When hexagonal MoSe2 (2H, P63/mmc) with 6.25% Sb occupancy of the Se site (2.0×10²¹ Sb atoms/cm³) (bulk layered compound, periodic impurities in the neutral charge state, lattice vectors from r2SCAN+rVV10 before doping, SOC off) is calculated with r²SCAN on r²SCAN+rVV10 geometries (remark: not checked against measurements), the share of the conduction band edge on Sb is 2.2 % and the spin splitting of the conduction band edge (minority minus majority) is 0.032 eV.